{"formula": "InBi", "sg": "P4/nmm", "case": "(100) surface, 12.2 Å film", "xc": "DFT (PBEsol)", "work function [eV]": 4.11}
{"formula": "Fe3 N1 Pd1", "sg": "Pm-3m, No. 221", "case": "N-site O (ON), O doping level: 25%", "xc": "DFT (PBE)", "density of states within about 0.4 eV of the Fermi level [states/eV per atom]": 0.872, "spin polarisation near the Fermi level [%]": -62.70, "net spin moment of the cell [μB]": 32.27, "largest spin moment on one atom [μB]": 2.594}
{"formula": "Ge2 Ni1 Pd1(010) surface", "sg": "Pmc21, No. 26", "case": "12.0 Å thick", "xc": "DFT (r2SCAN)", "mean distance to the nearest neighbour [Å]": 2.400, "distance between the film's outermost nuclei [Å]": 10.84, "shortest distance between two atoms [Å]": 2.343}
{"formula": "Mo1 W1", "sg": "C2/m, No. 12", "xc": "DFT (r2SCAN)", "lattice constant a [Å]": 9.992, "lattice constant b [Å]": 3.160, "lattice constant c [Å]": 8.940, "density [g/cm³]": 14.72, "mean distance to the nearest neighbour [Å]": 2.734, "β of the conventional cell [°]": 116.6}